- gadolinium silver selenide GdAgSe2 (space group R-3m): r²SCAN magnetic moment 0.00 μB per atom
- intermetallic ScInSn (space group Cmcm): r2SCAN+rVV10 shear modulus 44 GPa, Young's modulus 109 GPa